Simulation summary

Formula & Symmetry & Case & Method & Remark & Result & expt. \\
\hline
Cd3MgS2Se2 & P3m1 & - & PET-OMat-S (machine-learned potential) & - & V/N 27.3 Å3/atom & - \\
ZrNb$_{3}$C$_{2}$P$_{2}$ & No. 156 & using the TiNb$_{3}$C$_{2}$P$_{2}$ cell parameters & r2SCAN+SOC & - & density of electronic states g(E) within roughly 0.2 eV on either side of the Fermi level 0.231 states/eV per atom & - \\
Zn2HfO4 & Cmmm & - & GGA-PBEsol & - & ε(0) 24.6 & - \\
RhBr$_{3}$ & No. 12 & P = 2 GPa & r2SCAN+D3(BJ) & - & V/N 24.3 Å3/atom & - \\
CdCu$_{2}$SnTe$_{3}$Se & No. 8 & - & SevenNet-0 (machine-learned potential) & - & ΔE$_{f}$ -0.28 eV/atom & - \\
Rh$_{2}$PtCoAl$_{4}$ & No. 166 & - & GGA-PBEsol & - & V/N 13.0 Å3/atom & - \\
GaCl2I & C2/m & at 1.5 GPa & HSE06+D3 & - & calculated lowest direct band-gap energy E$_{dir}$ 4.156 eV & - \\
Sc$_{4}$Au$_{3}$In & No. 166 & P = 4.5 GPa & r2SCAN+SOC & - & density of electronic states g(E) within roughly 0.2 eV on either side of the Fermi level 0.642 states/eV per atom & - \\
NiCoO$_{2}$ & No. 166 & +2.4% (0001) biaxial strain & rigid-ion Morse (force field) & - & lowest q = 0 optical phonon frequency ν$_{opt}$ (minus sign if imaginary) -154.7 cm-1 & - \\
GaAl$_{5}$N$_{6}$ & No. 156 & - & PET-OMat-S (machine-learned potential) & - & V/N 10.8 Å3/atom & - \\
InAl$_{5}$PAs$_{5}$ & No. 25 & P = 4 GPa & HSE & - & calculated lowest direct band-gap energy E$_{dir}$ 1.998 eV & - \\
Sc$_{2}$IrAg & No. 123 & - & r²SCAN & - & lowest q = 0 optical phonon frequency ν$_{opt}$ (minus sign if imaginary) 54.09 cm-1 & - \\
V6GaSb & Pm-3 & - & HSE & - & density of electronic states g(E) within roughly 0.2 eV on either side of the Fermi level 0.935 states/eV per atom & - \\
CuSiAsSe & R3m & on the lattice of CuSiAsS & r²SCAN & without LO-TO splitting & highest optical phonon frequency at Γ 493 cm-1 & - \\
barium nickelate & P6$_3$mc, no. 186 & +1.6% [1$\bar{1}$00] uniaxial strain & GGA-PBEsol & - & lattice constant c 4.786 Å; density ρ 6.199 g cm⁻³; average nearest-neighbor distance 2.052 Å; smallest first-neighbour distance of oxygen 1.866 Å; longest center-to-vertex distance in the O coordination polyhedron 1.871 Å; average strain perpendicular to the loading direction -0.334 % & unstrained BaNiO3 (P63mc): c = 4.83 Å \\
BePbSb$_{2}$ & No. 122 & +2% (100) biaxial strain & GGA-PBEsol & - & V/N 29.2 Å3/atom & - \\
ordered HgS$_{0.75}$Se$_{0.25}$ & No. 139 & using the Cd$_{4}$S$_{3}$Se cell parameters & r²SCAN & - & density of electronic states g(E) within roughly 0.2 eV on either side of the Fermi level 0.425 states/eV per atom & - \\
LuScB$_{2}$O$_{6}$ & No. 148 & uniaxially strained by +1% along [0001], zero transverse strain & r²SCAN & without LO-TO splitting & highest optical phonon frequency at Γ 1237 cm-1 & - \\
Cs$_{2}$TiBr$_{6}$ & No. 225 & - & GGA-PBEsol & - & V/N 33.3 Å3/atom & - \\
Ru5Ge & P2/m & - & r²SCAN & - & density of electronic states g(E) within roughly 0.4 eV on either side of the Fermi level 1.022 states/eV per atom; frequency of the highest optical mode at Γ in the computed cell 246.3 cm-1 & - \\
CaNbNO2 & P4mm & - & HSE & - & calculated band gap 3.35 eV & CaNbNO2 (Pnma): optical gap = 1.9 eV (powder, diffuse reflectance onset) \\
B$_{4}$P$_{2}$AsSb & No. 160 & - & GGA-PBEsol & - & bulk elastic modulus 141 GPa & - \\
NaCuHgSiS$_{4}$ & No. 82 & - & r2SCAN+SOC & - & V/N 21.4 Å3/atom & - \\
InSnF$_{5}$ & No. 71 & +1.5% biaxial (001) strain at constant perpendicular cell length & GGA-PBEsol & - & energy difference ΔE with respect to the unstrained lattice 2.690 meV/atom; average in-plane stress (tensile positive) 1.345 GPa & - \\
Ti$_{2}$Ge$_{3}$C$_{5}$ & No. 160 & using the Ti$_{2}$Si$_{3}$C$_{5}$ cell parameters & HSE & - & calculated lowest direct band-gap energy E$_{dir}$ 2.329 eV & - \\
SrCaAuP & No. 216 & - & DFT-LDA & - & ΔE$_{f}$ -0.94 eV/atom & - \\
SrMgRh$_{2}$Ge$_{2}$ & No. 164 & - & BEEF-vdW & - & V/N 20.1 Å3/atom & - \\
In$_{3}$GaAlP$_{5}$ & No. 160 & - & GGA-PBEsol & without LO-TO splitting & highest optical phonon frequency at Γ 437 cm-1 & - \\
K$_{2}$CuIrH$_{6}$ & No. 164 & +1% biaxial (0001) strain at constant perpendicular cell length & vdW-DF-cx & - & calculated band gap 1.94 eV & - \\
Cs$_{2}$Li$_{2}$TiTe$_{4}$ & No. 21 & - & r²SCAN & - & average electron effective mass 1.81 mₑ & - \\
Ba2Ag2SeTeBr2 & P4mm & - & MN12-L & - & average electron effective mass 0.35 mₑ & - \\
CoIn$_{2}$ & No. 140 & - & GGA-PBEsol & doubtful & density of electronic states g(E) within roughly 0.2 eV on either side of the Fermi level 0.733 states/eV per atom & - \\